We ran rev-vdW-DF2 on VCdI4 (space group C2/m) and found that its maximum site-projected spin moment is 2.574 μ_B. We ran r²SCAN on Sn3Rb2Te5 (space group C2/m) and found that its formation energy is -0.6 eV per atom. We ran PBEsol+SOC on Ni9FeTi2 (space group P4/mmm) and found that its net magnetic moment μ is 0.4 Bohr magnetons per atom. We ran PET-MAD-S 1.6 (machine-learned potential) on Zr2Si (space group P4/nmm) and found that its Voigt–Reuss–Hill shear modulus is 48.02 GPa, its Young's modulus (Voigt–Reuss–Hill average) is 125.7 GPa, its C11 is 133.5 GPa, its C12 is 103.2 GPa, its C13 is 74.78 GPa and its C33 is 226.6 GPa. When C2H6Cu (space group P2_1/c) is calculated with MS1, the DOS near EF (about ±0.4 eV) is 0.086 states/eV per atom. When Ni3Pd2PtMnFe (space group Pm) (at 3 GPa) is calculated with GGA-PBEsol, the volume per atom is 13 Å3/atom. When MnS (space group P42/mnm) (at 10 GPa) is calculated with LDA, the net magnetic moment μ is 0.0 Bohr magnetons per atom. When SiGe3 (space group P3m1) (+3% biaxial strain in the (0001) plane) is calculated with PET-MAD-S 1.6 (machine-learned potential), the E_strain is 18.73 meV per atom and the half-trace of the in-plane stress tensor (compression negative) is 4.270 GPa. We ran MN12-SX on MgWN2 (space group P63/mmc) (+2% biaxial strain in the (0001) plane, other dimensions held) and found that its computed minimum direct band gap is 2.457 eV. When ScBaGeF (space group P4/nmm) is calculated with r²SCAN (remark: doubtful), the orientationally averaged effective hole mass (harmonic average) is 1.125 m₀. When cubic spinel Fe2CoO4 is calculated with GGA-PBEsol, the DOS near EF (about ±0.4 eV) is 0.802 states/eV per atom, the spin polarisation of the electronic states near the Fermi level is -93.22 % and the maximum site-projected spin moment is 2.193 μ_B. We ran PET-MAD-S 1.6 (machine-learned potential) on Cd2BeMgTe4 (space group P3m1) and found that its formation energy is -0.6 eV per atom. We ran LAK on Al2MoTi3 (space group P4/mmm) (at 2 GPa) and found that its DOS near EF (about ±0.2 eV) is 0.594 states/eV per atom. When Mn6CN2 (space group P-31m) (at 10 GPa) is calculated with r²SCAN, the DOS near EF (about ±0.2 eV) is 0.488 states/eV per atom, the spin polarisation of the electronic states near the Fermi level is 4.51 % and the maximum site-projected spin moment is 2.371 μ_B. When Sc2Rh4SnGe (space group P4/nmm) is calculated with GGA-PBEsol, the lowest optical phonon frequency at Γ (imaginary shown as negative) is 66.12 cm⁻¹. When SiBi4Se7 (space group P-3m1) is calculated with BEEF-vdW, the C33 is 18.20 GPa, the C44 is 6.45 GPa and the Poisson's ratio (Hill) is 0.240. When Sr2Mn2OSe2F2 (space group I4/mmm) (spins alternating (101) planes) is calculated with BEEF-vdW, the maximum site-projected spin moment is 4.172 μ_B. When Ni7Co (space group Fm-3m) is calculated with GGA-PBEsol, the K0 is 230 GPa. When Si3Ge6C (space group R3m) (+1% uniaxial strain along [0001]) is calculated with GFN1-xTB (tight binding), the computed Eg is 0.0 eV. When Pt5Se6Te4 (space group P-3m1) is calculated with rev-vdW-DF2, the DOS near EF (about ±0.4 eV) is 0.364 states/eV per atom. When ZrHfSi4C6 (space group Cm) is calculated with M06-SX, the computed minimum direct band gap is 1.309 eV. We ran GGA-PBEsol on Pd4TiMg (space group Cmmm) and found that its volume per atom is 15 Å3/atom. When Ca2Ag2ZnNi7 (space group Pm) is calculated with MACE-MPA-0 (machine-learned potential), the volume per atom is 15 Å3/atom. We ran r²SCAN on Ir3PdCa2Ge2P2 (space group C2) and found that its mean Ir-site bond distance (CN = 4) is 2.426 angstrom.